Simulation summary

α-cristobalite beryllium fluoride (P41212), F-site O (O_F), substituted fraction x = 1/16 / DFT (r2SCAN) / net spin moment of the cell 1 μB / largest spin moment on one atom 0.740 μB
HgZn5S3Te3 (P3m1), Zn-site Al (Al_Zn) (site 1 of 5), substituted fraction x = 1/15 / SOGGA11 (remark: doubtful) / net spin moment of the cell 0.478 μB / largest spin moment on one atom 0.045 μB